Relaxed structures from a DFT study of interstitial O near the interface of amorphous HfO2 on amorphous In2O3

They can include metastable forms and reference structures, such as a clean host or a free molecule. Learned potentials proposed many of the starting structures, and made any amorphous part.

A periodic cell (Hf40In52O158), relaxed in r2SCAN:
250
Lattice="11 0 0 0 11 0 0 0 26.2338" pbc="T T T"
O 9.439 6.993 0.135
Hf 7.426 8.223 0.09
O 5.84 9.534 0.091
In 1.842 5.487 0.334
Hf 5.484 5.631 0.446
In 9.748 0.094 0.637
O 7.713 0.646 0.559
O 1.142 0.685 0.607
O 0.017 4.48 0.578
O 3.747 6.52 0.637
O 2.653 3.576 1.12
In 5.843 0.27 1.404
In 0.686 2.7 1.507
O 8.565 9.208 1.466
O 3.904 1.181 1.583
O 6.495 7.147 1.588
In 10.462 8.129 1.705
In 3.523 8.324 1.704
O 9.757 1.86 1.797
O 1.339 7.097 1.838
In 8.037 3.138 2.114
O 5.578 4.661 2.185
In 2.387 10.916 2.469
O 6.292 2.042 2.559
In 4.313 3.031 2.681
O 10.354 10.429 2.898
O 8.316 5.031 2.957
O 1.195 6.168 2.968
O 0.603 9.686 3.178
O 1.477 1.617 3.301
O 5.973 10.232 3.272
In 7.919 9.265 3.404
O 10.886 3.545 3.47
In 6.543 6.129 3.465
O 4.237 7.467 3.629
O 9.641 7.605 3.639
In 10.23 5.495 3.73
In 10.205 1.384 3.874
O 8.393 2.398 4.2
O 3.441 4.419 4.221
In 6.499 1.077 4.526
In 2.635 6.376 4.502
O 4.438 2.028 4.577
In 1.628 3.356 4.602
O 6.989 7.862 4.644
O 2.979 10.331 4.59
O 8.206 10.751 4.824
In 4.875 9.1 4.897
O 0.942 5.243 5.338
O 6.43 5.115 5.388
In 1.129 9.672 5.478
O 10.849 0.539 5.674
In 8.195 3.768 5.747
O 9.305 5.532 5.743
In 8.937 7.577 5.742
In 4.829 3.742 5.823
O 2.106 7.834 5.869
In 3.387 0.832 6.101
O 5.377 10.876 6.105
O 6.67 2.484 6.239
O 1.913 2.534 6.452
O 10.389 8.916 6.529
In 9.108 10.636 6.665
O 4.809 8.11 6.842
In 10.876 5.006 7.165
O 4.27 5.291 7.211
In 6.118 6.351 7.18
O 9.736 3.106 7.262
O 4.266 2.368 7.44
O 7.67 7.861 7.371
O 1.949 10.793 7.438
In 0.418 1.549 7.537
In 3.021 7.043 7.586
In 6.031 1.29 7.802
O 1.769 5.215 8.135
O 7.531 10.789 8.075
In 5.973 9.246 8.314
O 10.238 0.049 8.44
O 10.292 6.62 8.402
In 2.983 3.591 8.511
O 7.44 5.018 8.514
In 0.256 9.081 8.681
O 4.66 10.911 8.904
O 1.86 7.817 9.082
In 8.371 6.991 9.201
O 5.929 7.285 9.213
O 1.579 2.11 9.338
In 8.731 3.332 9.26
In 2.625 0.221 9.539
O 6.655 2.291 9.573
O 10.566 4.234 9.688
O 9.508 8.798 9.811
In 0.824 5.987 9.859
In 8.664 10.757 9.996
In 6.092 4.449 10.115
O 4.085 4.159 10.154
O 6.602 9.778 10.455
O 1.224 10.046 10.535
O 9.391 1.729 10.638
In 5.598 0.659 10.759
In 0.363 2.869 11.052
O 7.912 4.181 11.209
O 3.628 0.928 11.291
O 7.938 7.159 11.269
O 3.625 7.326 11.329
In 5.742 7.813 11.26
O 1.649 4.698 11.512
O 0.449 7.118 11.557
O 5.78 5.71 11.827
In 2.031 8.561 11.757
In 9.651 8.215 11.919
In 3.674 5.309 11.963
O 8.925 10.233 12.098
O 6.729 1.016 12.41
In 8.232 2.489 12.36
O 0.991 1.62 12.724
O 10.21 3.673 12.796
In 7.742 5.651 12.809
In 3.109 2.063 12.923
In 0.232 5.492 13.04
In 10.517 0.035 13.188
O 4.362 3.631 13.153
O 5.789 8.7 13.185
O 0.106 9.062 13.356
In 7.196 10.205 13.383
O 9.488 6.728 13.491
O 3.044 9.046 13.527
O 9.245 1.558 13.971
O 7.167 3.49 14.058
O 3.988 6.059 14.193
O 1.478 4.046 14.272
O 3.635 0.978 14.585
Hf 0.095 2.664 14.586
O 6.751 5.986 14.614
Hf 4.452 8.098 14.713
Hf 5.346 4.339 14.797
O 0.78 6.518 14.799
O 8.63 9.22 14.781
In 2.188 10.427 14.79
O 0.464 0.567 15.089
O 6.866 0.396 15.166
Hf 10.42 8.059 15.165
Hf 2.4 5.53 15.543
Hf 7.91 2.256 15.567
O 9.635 3.674 15.598
O 1.162 8.889 15.756
O 3.544 3.86 15.934
O 6.068 8.411 15.858
O 3.806 9.776 16.073
Hf 4.875 0.634 16.193
O 5.867 2.649 16.201
O 9.223 6.577 16.318
O 3.301 7.217 16.33
Hf 7.112 6.866 16.436
Hf 8.059 10.14 16.534
O 9.103 0.903 16.568
O 0.849 2.458 16.588
O 5.636 5.39 16.705
O 10.046 9.502 16.94
Hf 9.359 4.763 17.262
Hf 0.049 0.758 17.378
O 7.989 3.268 17.427
O 1.703 5.075 17.378
Hf 2.25 8.561 17.391
O 6.193 10.729 17.473
O 3.627 1.195 17.619
Hf 2.53 3.137 17.64
O 7.817 8.408 17.755
O 1.51 10.449 17.89
Hf 6.191 4.013 17.979
O 0.618 7.513 18.096
O 7.602 5.635 18.229
O 4.361 3.443 18.557
O 10.566 4.462 18.765
Hf 9.882 8.622 18.79
O 8.416 10.43 18.81
O 1.465 1.7 18.944
O 10.052 1.562 19.021
Hf 6.521 9.7 19.126
O 3.146 9.079 19.213
Hf 1.166 5.842 19.336
Hf 2.887 0.184 19.375
O 5.79 7.864 19.374
O 2.095 3.918 19.637
O 3.099 6.303 19.552
O 9.007 7.195 19.884
O 4.938 10.778 19.909
Hf 0.201 2.944 20.105
O 6.09 4.476 20.065
Hf 7.094 6.408 20.187
O 10.458 9.914 20.204
Hf 8.916 0.616 20.422
Hf 4.065 3.699 20.526
Hf 3.976 7.689 20.51
O 7.184 1.813 20.593
O 0.466 7.43 20.593
O 3.593 1.738 20.819
O 7.161 10.251 21.051
O 0.236 4.917 21.156
O 1.871 10.783 21.2
O 9.559 2.502 21.32
O 8.373 5.134 21.259
O 5.413 6.628 21.482
Hf 5.63 0.779 21.555
Hf 0.784 9.107 21.665
Hf 7.407 3.498 21.837
Hf 9.85 6.519 21.793
O 1.044 2.495 21.995
O 3.167 4.741 21.987
O 7.721 7.598 21.968
O 2.738 8.114 22.04
O 5.345 2.85 22.141
O 9.332 0.124 22.367
O 9.947 8.502 22.553
Hf 2.521 1.138 22.746
O 4.222 10.924 22.701
Hf 8.016 9.557 22.869
Hf 1.274 4.468 22.977
O 0.642 6.476 23.138
O 6.404 4.784 23.201
Hf 10.192 1.842 23.275
Hf 6.402 6.815 23.336
O 6.751 0.312 23.487
O 8.211 2.74 23.479
Hf 4.402 4.428 23.647
O 6.113 8.837 23.655
O 0.847 0.617 23.812
O 2.99 2.849 23.816
O 9.2 6.228 23.826
O 1.024 9.035 23.753
O 4.462 6.5 23.937
O 10.754 3.695 24.049
Hf 2.552 7.378 24.006
O 2.464 5.231 24.494
Hf 10.399 7.813 24.617
Hf 4.998 10.356 24.559
O 8.587 8.989 24.753
O 3.16 0.51 24.852
O 9.432 1.123 25.012
O 3.301 9.041 25
Hf 7.472 1.772 25.132
Hf 1.568 10.326 25.271
O 6.777 6.539 25.363
O 5.495 1.206 25.543
In 9.431 4.85 25.461
O 1.172 7.242 25.55
O 4.885 4.01 25.584
In 3.604 2.262 25.911
O 7.906 3.561 26.201
O 10.899 9.415 26.215

A periodic cell (Hf80In104O317, charge +1, net moment 1 μB), relaxed in HSE06:
501
Lattice="11 11 0 -11 11 0 0 0 26.2338" pbc="T T T"
O -0.128 9.506 0.038
O -0.129 20.452 0.062
Hf -3.309 8.145 0.222
Hf 7.668 8.097 0.178
O -1.498 18.044 0.202
Hf -5.414 5.488 0.342
O -1.488 7.199 0.32
O -5.184 9.475 0.271
O 5.816 9.451 0.273
Hf -5.461 16.494 0.336
O -0.001 4.559 0.389
O 0.056 15.534 0.39
In 1.825 5.617 0.468
In 1.853 16.656 0.523
O 3.898 17.449 0.528
O 3.836 6.442 0.562
In -1.134 11.277 0.61
O -9.951 11.804 0.631
O 1.078 11.835 0.592
In 9.844 11.228 0.736
O 7.757 11.752 0.749
O -3.239 11.869 0.735
O 2.69 3.645 0.98
O 2.755 14.646 1.019
O -8.205 9.695 1.136
O 2.711 9.593 1.165
In 0.737 2.852 1.312
In -6.709 8.289 1.408
In 4.329 8.297 1.382
In -5.231 11.348 1.387
In 5.759 11.343 1.415
In 0.791 13.91 1.455
O 6.412 7.115 1.576
O -4.548 7.189 1.63
O 3.803 12.244 1.627
O -7.172 12.306 1.598
O 8.605 9.086 1.671
O -2.387 9.352 1.691
In -0.321 19.107 1.808
O -1.16 2.179 1.861
In -0.382 8.373 1.912
O -1.075 12.974 1.922
In -3.04 13.862 2.026
O 1.522 18.159 2.045
O 1.423 7.154 2.094
In 7.906 14.008 2.06
O -5.405 15.611 2.115
O 5.606 15.613 2.129
In 2.124 11.143 2.463
In -8.798 11.214 2.452
O -4.855 13.016 2.628
O 6.142 13.04 2.613
In -6.765 14.093 2.69
In 4.21 14.076 2.702
O -2.728 4.894 2.911
O 1.055 5.074 2.875
O 10.23 10.722 2.91
O -2.684 15.742 2.917
O 1.011 15.698 2.92
O 0.237 10.134 3.079
O 0.403 20.906 3.109
O 1.361 2.037 3.239
O -5.36 10.215 3.237
O 5.689 10.231 3.264
O 1.37 12.936 3.317
O -6.782 7.56 3.398
O 4.187 7.634 3.376
In -3.521 9.237 3.369
In 7.577 9.314 3.388
In -4.364 16.943 3.401
In -4.494 5.981 3.451
In -0.874 5.402 3.617
In -0.829 16.274 3.636
O -0.94 18.358 3.71
O -0.954 7.501 3.771
In 2.342 17.475 3.801
In -0.773 1.621 3.931
In 2.446 6.495 3.872
In -0.705 12.469 3.952
O -2.731 13.066 4.117
O 3.502 4.544 4.152
O 8.221 13.222 4.159
O 3.507 15.531 4.174
O 7.236 7.621 4.426
O -3.822 7.611 4.494
O -8.287 10.629 4.481
O 2.683 10.589 4.528
In 1.616 3.662 4.648
In -4.633 11.995 4.564
In 6.348 12.052 4.581
O -6.616 13.08 4.631
O -0.487 3.566 4.706
O 4.376 13.047 4.656
In 1.603 14.614 4.672
O -0.542 14.426 4.829
In -6.743 9.085 4.855
In 4.254 9.12 4.865
O -3.071 10.49 4.938
O 7.863 10.568 4.989
In 0.803 9.599 5.053
O 2.255 8.075 5.323
O 2.268 19.098 5.316
In 0.932 20.739 5.308
O -4.578 5.052 5.426
O -4.557 16.053 5.373
O 1.346 5.604 5.613
In -2.671 14.576 5.591
O 1.303 16.615 5.57
In -1.998 18.514 5.608
O -0.304 0.543 5.676
In -2.739 3.673 5.66
O -1.744 5.529 5.702
In -2.044 7.549 5.653
O -0.279 11.472 5.697
O -1.763 16.483 5.685
In -6.169 14.78 5.805
In 4.79 14.766 5.826
O -5.875 10.749 6.116
In -7.738 11.943 6.103
O 5.08 10.737 6.195
In 3.206 11.901 6.151
O -4.309 13.43 6.222
O 6.666 13.438 6.274
O 1.835 2.564 6.401
O 1.826 13.547 6.429
O -0.628 8.902 6.473
O -0.654 19.931 6.462
O -6.332 7.973 6.634
O 4.656 7.967 6.63
In -1.982 10.556 6.669
In 8.992 10.588 6.681
In -0.189 4.98 7.033
In 2.659 6.761 7.037
In -0.227 15.961 7.02
In 2.631 17.752 6.992
In 6.055 6.382 7.114
O 4.226 5.252 7.218
In -4.982 6.37 7.177
O -3.389 7.887 7.202
O 7.633 7.853 7.155
O 4.178 16.255 7.223
O -1.349 3.148 7.397
O -9.113 10.857 7.446
O -6.767 13.388 7.441
In 0.351 1.586 7.513
In 0.342 12.59 7.543
O 4.2 13.389 7.467
O -1.354 14.127 7.459
O 1.892 10.923 7.636
In -4.987 12.378 7.847
In -5.224 9.339 7.881
In 5.707 9.379 7.899
In 5.98 12.388 7.894
O -3.578 10.785 8.042
O 7.401 10.785 8.095
O 1.566 16.013 8.138
O 1.617 5.035 8.162
O -0.907 17.468 8.321
O -0.893 6.427 8.365
O -0.861 11.108 8.4
O 10.148 11.103 8.393
O 1.665 18.689 8.547
In 2.978 3.6 8.552
O -3.693 5.138 8.586
O 1.692 7.699 8.588
In 0.401 9.288 8.606
In 2.966 14.623 8.573
O -3.722 16.15 8.606
In 0.314 20.228 8.615
O -6.286 10.941 8.917
O 4.688 10.991 9.02
In -2.7 7.168 9.089
O -5.049 7.63 9.095
O 5.973 7.693 9.094
In -2.731 18.166 9.077
O 1.556 2.105 9.322
In -2.265 3.499 9.349
O 1.499 13.184 9.371
In -2.3 14.497 9.365
In -8.311 11.284 9.507
In 2.653 11.372 9.631
O -4.375 13.365 9.584
O 6.602 13.396 9.612
O -1.408 8.864 9.694
In 0.705 17.053 9.716
O -1.474 19.88 9.711
In 0.732 6.044 9.756
O -0.465 4.274 9.925
In -2.355 10.788 9.992
In 8.609 10.819 10.028
O -0.563 15.372 10.017
O 4.046 4.159 10.192
O 4.068 15.241 10.161
In -4.971 15.467 10.163
In 6.062 15.489 10.17
O -9.597 9.94 10.36
O 1.381 9.98 10.453
O -1.698 1.799 10.605
O -1.683 12.799 10.636
O -4.292 9.962 10.718
In -5.355 11.746 10.796
O 6.622 10.036 10.854
In 5.558 11.868 10.867
In 0.42 2.874 11.114
In -5.311 7.991 11.149
In 5.664 7.99 11.148
In 0.345 13.889 11.099
O -3.057 7.303 11.168
O -7.323 12.004 11.245
O -3.08 18.289 11.172
O -3.141 4.266 11.288
O -7.422 7.437 11.258
O 3.57 7.426 11.256
O 3.591 12.187 11.346
O -3.195 15.232 11.312
O 0.445 18.169 11.425
O 1.664 4.793 11.529
O 0.461 7.171 11.457
O 1.674 15.758 11.528
O -5.244 5.9 11.715
O 5.725 5.887 11.703
In -1.303 8.27 11.817
In -1.332 19.268 11.824
In 1.986 19.602 11.839
In 2 8.593 11.871
In 3.674 16.427 11.949
In 3.651 5.415 11.964
O -1.978 10.274 12.069
O 8.978 10.268 12.099
In -2.744 13.561 12.435
In 8.307 13.585 12.414
O -4.268 12.131 12.472
O 6.725 12.228 12.487
In -3.311 5.867 12.72
O 0.953 12.598 12.716
In -3.349 16.856 12.723
O 1.149 1.759 12.761
O -0.764 3.681 12.838
In -7.792 13.094 12.926
O -0.767 14.684 12.879
In 0.216 16.51 12.917
In 0.236 5.523 12.995
In 3.032 13.27 13.07
O -6.591 14.702 13.118
O 4.457 14.72 13.104
O -5.185 8.708 13.156
O 5.805 8.656 13.166
In 7.08 10.276 13.154
O 0.191 9.08 13.299
In -3.791 10.241 13.263
In -0.493 11.023 13.287
O 0.174 20.002 13.301
O -1.493 6.788 13.393
O -1.511 17.765 13.394
O -7.907 9.081 13.522
O 3.107 9.094 13.549
In 10.159 10.755 13.736
O -1.735 12.564 14.006
O 9.287 12.595 14.01
O 3.982 17.096 14.147
O 3.98 6.098 14.174
O -3.837 14.442 14.161
O 7.219 14.46 14.168
O 1.634 14.89 14.21
O 1.468 4.13 14.308
Hf 0.174 2.662 14.535
O -4.254 5.997 14.553
O -7.31 11.97 14.582
O 3.66 12.028 14.6
Hf 0.117 13.663 14.602
O -4.274 16.978 14.571
O 0.809 6.57 14.736
Hf -6.501 8.098 14.693
Hf 4.508 8.118 14.722
O -2.291 9.283 14.696
O 8.781 9.319 14.664
O 0.774 17.375 14.742
In -8.771 10.43 14.784
In 2.258 10.458 14.828
Hf -5.625 15.321 14.804
Hf 5.431 15.314 14.788
O 0.518 0.547 15.123
Hf -0.548 8.075 15.129
O 6.906 11.329 15.129
O 0.512 11.572 15.11
Hf -0.544 18.936 15.149
O -4.105 11.357 15.159
Hf 2.414 5.555 15.532
Hf 2.457 16.486 15.511
Hf -3.072 13.207 15.611
Hf 7.965 13.21 15.616
O -1.301 3.603 15.654
O 1.198 8.908 15.749
O -1.333 14.626 15.658
O 1.178 19.832 15.702
O -4.864 8.393 15.822
O 6.211 8.418 15.792
O 3.571 3.885 15.926
O 3.62 14.857 15.925
O -7.178 9.752 16.072
O 3.89 9.779 16.059
Hf -6.082 11.613 16.204
Hf 4.941 11.635 16.192
O -1.759 6.532 16.263
O 3.342 7.239 16.337
O -5.117 13.6 16.265
O 5.924 13.601 16.255
O -1.795 17.495 16.265
O 3.321 18.192 16.302
Hf -3.841 6.836 16.423
Hf -3.865 17.814 16.441
Hf 8.057 10.038 16.498
Hf -2.913 10.086 16.495
O 0.932 2.449 16.567
O -1.856 11.839 16.587
O 9.16 11.779 16.562
O 0.896 13.46 16.604
O -5.274 5.351 16.68
O -5.31 16.35 16.701
O -0.956 9.384 16.911
O -1.004 20.252 16.886
Hf -1.59 4.735 17.267
Hf -1.622 15.715 17.3
Hf 0.109 0.813 17.404
O 1.736 5.085 17.384
Hf 2.255 8.549 17.402
Hf 0.095 11.776 17.393
O 1.771 16.057 17.366
Hf 2.272 19.546 17.357
O -2.95 3.232 17.469
O -4.759 10.701 17.476
O 6.257 10.717 17.48
O -2.98 14.22 17.475
Hf 2.566 3.154 17.635
O -7.351 12.161 17.626
O 3.672 12.174 17.626
Hf 2.587 14.125 17.646
O -3.174 8.374 17.748
O 7.779 8.349 17.773
O -9.521 10.419 17.887
O 1.526 10.438 17.899
Hf -4.776 14.977 17.998
Hf 6.253 14.99 17.991
O 0.655 7.507 18.149
O 0.675 18.478 18.113
O -3.347 5.615 18.234
O -3.368 16.599 18.245
O -6.611 14.432 18.56
O 4.413 14.449 18.559
O -0.391 4.449 18.786
Hf -1.099 8.617 18.814
O -2.523 10.372 18.823
O 8.49 10.352 18.816
O -0.378 15.447 18.779
Hf -1.071 19.599 18.822
O 1.494 1.693 18.941
O 1.514 12.689 18.949
O -0.92 1.554 19.042
O -0.898 12.538 19.042
Hf -4.43 9.663 19.123
Hf 6.571 9.667 19.129
O -7.831 9.047 19.177
O 3.178 9.059 19.206
Hf 1.222 16.825 19.348
Hf 1.196 5.831 19.374
O -5.153 7.829 19.383
O 5.821 7.844 19.406
Hf -8.083 11.155 19.371
Hf 2.929 11.166 19.38
O 2.126 3.902 19.642
O 3.125 6.292 19.579
O 2.143 14.897 19.635
O 3.153 17.275 19.585
O -1.95 7.185 19.915
O -6.039 10.693 19.927
O 4.974 10.728 19.914
O -1.96 18.18 19.899
Hf 0.235 2.927 20.138
Hf 0.253 13.924 20.128
O -4.878 15.448 20.08
O 6.151 15.452 20.081
Hf -3.848 6.379 20.217
Hf -3.868 17.388 20.211
O -0.506 9.879 20.258
O -0.501 20.89 20.255
Hf -2.046 11.579 20.433
Hf 8.958 11.57 20.438
Hf -6.969 7.683 20.501
Hf 4.013 7.677 20.518
Hf -6.917 14.645 20.526
Hf 4.104 14.668 20.527
O -3.791 12.772 20.606
O 7.223 12.779 20.628
O 0.488 18.414 20.621
O 0.498 7.407 20.673
O -7.332 12.68 20.779
O 3.681 12.7 20.792
O -3.806 10.216 21.061
O 7.193 10.226 21.063
O 0.278 4.893 21.193
O -9.074 10.738 21.214
O 1.932 10.743 21.222
O 0.289 15.898 21.177
O -2.57 5.118 21.314
O -1.395 13.455 21.331
O -2.584 16.116 21.278
O -1.395 2.442 21.357
O -5.52 6.645 21.503
O 5.461 6.63 21.51
Hf -5.366 11.747 21.543
Hf 5.63 11.769 21.534
Hf 0.84 9.09 21.744
Hf 0.845 20.077 21.724
Hf -3.566 14.472 21.823
Hf -1.101 17.505 21.822
Hf -1.098 6.521 21.857
Hf 7.452 14.471 21.86
O 1.105 2.453 21.997
O 3.196 4.694 21.993
O -3.191 7.562 22.027
O 1.104 13.463 21.999
O 3.2 15.689 21.997
O -3.216 18.569 21.997
O 2.782 19.063 22.035
O 2.78 8.07 22.062
O -5.632 13.827 22.142
O 5.383 13.843 22.149
O -1.665 11.096 22.378
O 9.33 11.086 22.391
O -0.989 19.492 22.625
O -0.984 8.498 22.665
O -6.742 10.925 22.749
O 4.274 10.93 22.75
Hf -8.523 12.045 22.825
Hf 2.482 12.057 22.828
Hf -2.954 9.54 22.893
Hf 8.043 9.525 22.888
Hf 1.32 4.425 23.008
Hf 1.316 15.434 23.012
O -4.54 4.768 23.217
O 0.678 6.442 23.206
O -4.553 15.756 23.187
O 0.68 17.456 23.178
Hf -0.758 1.739 23.304
Hf -0.758 12.777 23.274
Hf -4.547 6.794 23.376
Hf 6.458 6.777 23.363
O -4.218 11.289 23.517
O -2.793 13.724 23.48
O 8.221 13.724 23.532
O -4.845 8.819 23.649
O 6.802 11.277 23.554
Hf -6.56 15.369 23.618
Hf 4.438 15.373 23.633
O 6.163 8.802 23.671
O 1.147 9.016 23.848
O -10.166 11.573 23.84
O 0.831 11.586 23.825
O -7.989 13.794 23.825
O 3.02 13.791 23.842
O 1.143 20.02 23.822
O -1.731 6.24 23.946
O -1.744 17.24 23.871
O -0.227 3.613 24.006
O 4.545 6.409 23.983
Hf 2.611 7.301 24.011
O -0.251 14.646 23.992
O 4.542 17.419 23.959
Hf 2.612 18.297 23.995
O 2.491 5.202 24.515
Hf -5.975 10.29 24.548
Hf 5.037 10.296 24.548
O 2.494 16.208 24.509
Hf -0.535 7.852 24.714
Hf -0.53 18.844 24.658
O -2.421 8.989 24.807
O 8.594 8.963 24.793
O -7.495 8.901 24.921
O 3.518 8.9 24.935
O -7.861 11.411 24.905
O 3.157 11.408 24.903
O -1.621 12.107 25.007
O 9.42 12.107 25.076
Hf 7.482 12.7 25.136
Hf -3.54 12.759 25.094
In -1.591 4.659 25.302
O -4.113 6.556 25.418
In -1.557 15.766 25.36
O -4.119 17.488 25.392
O -6.018 14.866 25.517
O 4.973 14.888 25.533
O 1.274 7.347 25.633
Hf -9.23 10.059 25.573
Hf 1.784 10.076 25.572
O -5.489 12.114 25.586
O 5.511 12.109 25.614
O 1.272 18.343 25.597
In -7.413 13.226 25.871
In 3.576 13.218 25.9
O -3.168 3.56 26.173
O -3.093 14.56 26.168
